DFT results

Crystal; System; Functional; Remark; d_min(O_ads···H_surf), nonbonded [angstrom]; Largest Co-C bond length change, adsorbed minus free molecule [angstrom]; Largest C-C bond length change upon adsorption [angstrom]
CoCp(CO)2 adsorbed on GaN(0001), with NH2 on three in four of the top Ga atoms and NH3 on the rest; coverage 0.95 × 10¹⁴ cm⁻², molecular state; r2SCAN+rVV10; the slab has an unscreened polarization field; 2.56; 0.045; 0.025